Simulation summary

Formula; Symmetry; Case; Theory; Remark; Result
Si5C3Ge2; I-4m2; +1.6% biaxial strain in the (001) plane, other dimensions held; GGA-PBEsol; -; lowest Γ-point phonon frequency excluding acoustic modes (imaginary reported as negative) 75.31 cm⁻¹
monoclinic LaAuSO2; P2_1, no. 4; (001) biaxial strain, ε = -3.6%; r²SCAN; -; lowest Γ-point phonon frequency excluding acoustic modes (imaginary reported as negative) 43.26 cm⁻¹
cubic Ra2ZnSO6; Fm-3m, no. 225; -; PET-MAD-S 1.6 (machine-learned potential); -; lowest Γ-point phonon frequency excluding acoustic modes (imaginary reported as negative) -96.15 cm⁻¹
monoclinic ZrMoSn2S8; C2/m, no. 12; -; r²SCAN; -; lowest Γ-point phonon frequency excluding acoustic modes (imaginary reported as negative) -104.5 cm⁻¹
CuAl2-type Ta2Ni; I4/mcm; +1% biaxial strain in the (100) plane; GGA-PBEsol; -; lowest Γ-point phonon frequency excluding acoustic modes (imaginary reported as negative) 76.36 cm⁻¹
rhombohedral Ga7P2As3Sb2; R3m, no. 160; same cell size and shape as In7P2As3Sb2; r²SCAN; -; lowest Γ-point phonon frequency excluding acoustic modes (imaginary reported as negative) 31.27 cm⁻¹
rhombohedral Ge5SSe2Te2; R3m, no. 160; (0001) biaxial strain, ε = +2%; PET-OMat-S (machine-learned potential); -; lowest Γ-point phonon frequency excluding acoustic modes (imaginary reported as negative) 28.13 cm⁻¹
rhombohedral In4AlAsSb4; R3m, no. 160; -; r²SCAN; -; lowest Γ-point phonon frequency excluding acoustic modes (imaginary reported as negative) 27.56 cm⁻¹
SmIrPt; Imma; on the lattice of LaIrPt; SevenNet-l3i5 (machine-learned potential); -; lowest Γ-point phonon frequency excluding acoustic modes (imaginary reported as negative) 38.36 cm⁻¹
tetragonal In4NP2Sb; P-4m2, no. 115; -; SevenNet-l3i5 (machine-learned potential); -; lowest Γ-point phonon frequency excluding acoustic modes (imaginary reported as negative) 45.44 cm⁻¹
orthorhombic Ag2CuAl; Pmmm, no. 47; -; PET-OMAD-S (machine-learned potential); -; lowest Γ-point phonon frequency excluding acoustic modes (imaginary reported as negative) 97.44 cm⁻¹
trigonal Sn5Si7; P3m1, no. 156; -; PET-OMAD-S (machine-learned potential); -; lowest Γ-point phonon frequency excluding acoustic modes (imaginary reported as negative) 19.58 cm⁻¹
orthorhombic PtTiGeSi; Pmn2_1, no. 31; -; MACE-MPA-0 (machine-learned potential); -; lowest Γ-point phonon frequency excluding acoustic modes (imaginary reported as negative) 61.86 cm⁻¹
tetragonal Zr2FeHg; P4/mmm, no. 123; -; HSE; doubtful: it relaxed to a cell whose proportions differ from the given one's by over 8%; lowest Γ-point phonon frequency excluding acoustic modes (imaginary reported as negative) -226.6 cm⁻¹
orthorhombic Nb5Pd; Cmmm, no. 65; (010) biaxial strain, ε = -2%; GGA-PBEsol; -; lowest Γ-point phonon frequency excluding acoustic modes (imaginary reported as negative) 115.8 cm⁻¹
rhombohedral Na3LuBr6; R3, no. 146; same cell size and shape as Na3LuCl6; r²SCAN; -; lowest Γ-point phonon frequency excluding acoustic modes (imaginary reported as negative) 55.87 cm⁻¹
monoclinic sodium antimonite; C2/c, no. 15; -; GGA-PBEsol; -; lowest Γ-point phonon frequency excluding acoustic modes (imaginary reported as negative) 68.50 cm⁻¹
triclinic Mg2Zn3CdS2Se4; P1, no. 1; ε_biax = -4.5% in the (100) plane, all other strains zero; GGA-PBEsol; -; lowest Γ-point phonon frequency excluding acoustic modes (imaginary reported as negative) 35.53 cm⁻¹
rhombohedral Sn4SSeTe2; R-3m, no. 166; same cell size and shape as Pb4SSeTe2; LDA; -; lowest Γ-point phonon frequency excluding acoustic modes (imaginary reported as negative) -65.75 cm⁻¹
orthorhombic Ga4AlAs5; Imm2, no. 44; -; PET-OMat-S (machine-learned potential); -; "lowest Γ-point phonon frequency excluding acoustic modes (imaginary reported as negative) 61.09 cm⁻¹; lattice thermal conductivity (κ_xx + κ_yy + κ_zz)/3 at 300 K 23.49 W/(m K); Tr(κ_L)/3 at 300 K with zero isotopic mass variance 23.79 W/(m K)"
tetragonal Rh2Cu3; I4/mmm, no. 139; at 8 GPa; PET-OMat-S (machine-learned potential); -; lowest Γ-point phonon frequency excluding acoustic modes (imaginary reported as negative) 102.6 cm⁻¹
orthorhombic Sn2Pb3Si3; Cmm2, no. 35; (001) biaxial strain, ε = +0.5%; PET-MAD-S 1.6 (machine-learned potential); -; lowest Γ-point phonon frequency excluding acoustic modes (imaginary reported as negative) 24.45 cm⁻¹
Cs4H4TeSSe2; Cm; -; r²SCAN; -; "lowest Γ-point phonon frequency excluding acoustic modes (imaginary reported as negative) 20.73 cm⁻¹; mean electronic dielectric constant ε_∞ 2.868; long-wavelength index of refraction (isotropic average) 1.693"
monoclinic Ba2Fe2Rh2As3P; C2, no. 5; -; GGA-PBEsol; -; lowest Γ-point phonon frequency excluding acoustic modes (imaginary reported as negative) 78.43 cm⁻¹
trigonal MoCl6; P-31m, no. 162; at 1.5 GPa; LDA; -; lowest Γ-point phonon frequency excluding acoustic modes (imaginary reported as negative) 94.00 cm⁻¹
rhombohedral In2PBi; R3m, no. 160; same cell size and shape as In2PSb; GGA-PBEsol; -; lowest Γ-point phonon frequency excluding acoustic modes (imaginary reported as negative) 12.18 cm⁻¹
trigonal Ni2In3; P-3m1, no. 164; (11-20) biaxial strain, ε = +1%; GGA-PBEsol; -; lowest Γ-point phonon frequency excluding acoustic modes (imaginary reported as negative) 107.9 cm⁻¹
orthorhombic Zr2NbTaN4; Pmm2, no. 25; -; PET-OMat-S (machine-learned potential); -; lowest Γ-point phonon frequency excluding acoustic modes (imaginary reported as negative) 121.3 cm⁻¹
tetragonal BaLa2Hg3; P4/mmm, no. 123; -; r²SCAN; -; lowest Γ-point phonon frequency excluding acoustic modes (imaginary reported as negative) 37.04 cm⁻¹
monoclinic Ba2Sn3O8; C2/m, no. 12; (001) biaxial strain, ε = +0.75%; HISS; -; lowest Γ-point phonon frequency excluding acoustic modes (imaginary reported as negative) 100.2 cm⁻¹
CaNi2LiZn2; P-3m1; -; r²SCAN; -; lowest Γ-point phonon frequency excluding acoustic modes (imaginary reported as negative) 65.55 cm⁻¹
zinc(II) oxide; -; (10-10) biaxial strain, ε = +2.4%; HSE; -; lowest Γ-point phonon frequency excluding acoustic modes (imaginary reported as negative) 97.92 cm⁻¹